First-principles data

ωB97M-V//ωB97X-D3(BJ) run on the gas-phase ion-pair formation e⁻ + SiHBr3 → SiHBr2⁺ + Br⁻ + e⁻ (remark: not checked against measurements) finished: thermochemical threshold at 0 K = 8.18 eV
PBE0-D3(BJ)//ωB97X-D3(BJ) run on F⁻ formation from gaseous HfF3Cl by electron-induced ion-pair dissociation, leaving HfF2Cl⁺ (remark: not checked against measurements) finished: thermochemical threshold at 0 K = 11.48 eV
ωB97M-V//ωB97X-D3(BJ) run on the gas-phase dissociative electron attachment e⁻ + TaEtCl2 → TaCl2 + C2H5⁻ (remark: not checked against measurements; a ground state's spin is unsure) finished: thermochemical threshold at 0 K = 3.16 eV
B2GP-PLYP-D3(BJ)//ωB97X-D3(BJ) run on gas-phase dissociative electron attachment e⁻ + ZnMeI → ZnMe⁻ + I (remark: not checked against measurements) finished: thermochemical threshold at 0 K = 2.69 eV
PBE0-D3(BJ)//ωB97X-D3(BJ) run on gas-phase dissociative electron attachment e⁻ + WF5(NHtBu) → WF4(NHtBu) + F⁻ (remark: not checked against measurements) finished: thermochemical threshold at 0 K = 1.07 eV
CCSD(T)//ωB97X-D3(BJ) run on gas-phase ion-pair formation e⁻ + AlH2(NMe3) → AlH2⁻ + NMe3⁺ + e⁻ (remark: not checked against measurements) finished: thermochemical threshold at 0 K = 7.95 eV
ωB97M-V//ωB97X-D3(BJ) run on NH2⁻ + Mo DEA channel of gaseous Mo(NH2) (remark: not checked against measurements; a structure keeps a stray imaginary mode) finished: thermochemical threshold at 0 K = 2.09 eV
ωB97M-V//ωB97X-D3(BJ) run on the gas-phase ion-pair formation e⁻ + C2F5Cl → C2F5⁺ + Cl⁻ + e⁻, parent molecule: chloropentafluoroethane (remark: not checked against measurements) finished: thermochemical threshold at 0 K = 9.22 eV